According to r²SCAN+rVV10, a full inhibitor layer of pinacolborane (bound by HBpin + H* → BC6H12O2* + H2) on amorphous Si3N4 with 4.3 NH2 and 4.3 NH per nm² (1.16 nm² cell, 1.7 molecules per nm²) (remark: one patch of a glass that a learned potential made; the slab has a lower form) has a mean d(B-N) of the bonds to the surface of 1.41 angstrom, a mean fragment charge (Bader) for the largest adsorbed piece of a molecule of 0.75 e and a Δμ per cell vs. the uninhibited surface (positive for positive end outward) of 0.18 e Å.